Simulation summary

[harmonic transition-state theory on RPBE//rev-vdW-DF2] the reaction Ta(cyclo[CCHCHCHCH])(CO)4* → Ta(CO)4* + cyclo[CCHCHCHCH]* on Al-terminated Al3Ta(110): log10 of the forward rate constant in s⁻¹ at 200 °C = 11.8, log10 of the forward rate constant in s⁻¹ at 300 °C = 12.1, log10 of the forward rate constant in s⁻¹ at 400 °C = 12.3, 300 °C reverse rate constant per site at unit coverages, log10(k/s⁻¹) = 7.9
[harmonic transition-state theory on r²SCAN+rVV10//rev-vdW-DF2] H loss from adsorbed CH3C(CH)CH3 to give CH3C(C)CH3* and H* on β-Mo2N(001) with Mo/N termination (remark: the same calculation in rev-vdW-DF2 missed its lab check on barriers): log10 of the forward rate constant in s⁻¹ at 200 °C = 11.6, log10 of the forward rate constant in s⁻¹ at 300 °C = 11.9, log10 of the forward rate constant in s⁻¹ at 400 °C = 12.2, 300 °C reverse rate constant per site at unit coverages, log10(k/s⁻¹) = 6.6